Computed values

Compound & System & Method & Remark & ¹⁷O quadrupolar coupling constant C_Q [MHz] & EFG asymmetry parameter η \\
\hline
amorphous InGaZnO$_4$ & O atom (bonded to 1 In, 2 Ga and 1 Zn; 3.63 Å from the defect) at interstitial H (charge -1; as a hydroxyl; nearest metals Zn at 2.4 Å, Ga at 2.7 Å, In at 2.8 Å, In at 2.9 Å and Zn at 3.3 Å) & DFT (r2SCAN) & such values missed their lab check; a learned potential made the glass; metals trap two of the electrons, and in HSE06 such forms are almost never as stable as charge +1; includes a lasting rearrangement of the glass & 2.44 & 0.60 \\